Computed values

Compound & Theory & Result \\
\hline
VV⁰ defect in cubic SiC with one tin atom in a back position at a strain of (−2, −2, −0.5)% & our DFT code (PBE, 216 sites) & zero-field splitting D 1177 MHz; electron–nuclear dipolar coupling b for the ¹³C nucleus at C1 17.9 MHz \\
NV⁻ in diamond with back Si at (−0.4, +1.6, 0)% strain & VASP (HSE06) & zero-field splitting D 2947 MHz; E 87.8 MHz \\